Calculated properties

Calculations on monoclinic La2LiNbO6 [#14] ([001], [010] shear strain component = +4.5%) with PBEsol (remark: without LO-TO splitting) yield a maximum zone-center phonon frequency (no LO-TO splitting) of 707 1/cm.
With PET-OMat-S+D3(BJ) (machine-learned potential), we obtain for monoclinic silicon arsenide [#12] (at p = 1.5 GPa) (remark: without LO-TO splitting) a maximum zone-center phonon frequency (no LO-TO splitting) of 514 1/cm.
Calculations on beta-CoGa (+1% strain applied along the [001] axis) with PET-OMAD-S (machine-learned potential) (remark: without LO-TO splitting) yield a maximum zone-center phonon frequency (no LO-TO splitting) of 239 1/cm.
With PET-OMAD-S (machine-learned potential), we obtain for rhombohedral B2In3P2Sb3 [#160] (remark: without LO-TO splitting) a maximum zone-center phonon frequency (no LO-TO splitting) of 520 1/cm.
With PET-OMat-S (machine-learned potential), we obtain for TiRhAl5 [P4/mmm] (remark: without LO-TO splitting) a maximum zone-center phonon frequency (no LO-TO splitting) of 358 1/cm.
Calculations on tetragonal GeHf4S4Si3 [#121] with r2SCAN+rVV10 (remark: without LO-TO splitting) yield a maximum zone-center phonon frequency (no LO-TO splitting) of 394 1/cm.
Calculations on monoclinic Ga4HfMo2Ti5 [#12] (+2.4% equibiaxial strain in (001), other strain components zero) with PBEsol (remark: without LO-TO splitting) yield a maximum zone-center phonon frequency (no LO-TO splitting) of 280 1/cm.
With PBEsol, we obtain for Eu4SeTe3 [R-3m] (remark: without LO-TO splitting) a maximum zone-center phonon frequency (no LO-TO splitting) of 139 1/cm.